Crystal	Space group	Method	Result
Zr5V2H13	I-4m2	r2SCAN meta-GGA	cell volume per atom 8.6 Å³ per atom
RuPtAl₂	P4/mmm	r2SCAN meta-GGA	total magnetic moment per atom 0.00 Bohr magnetons per atom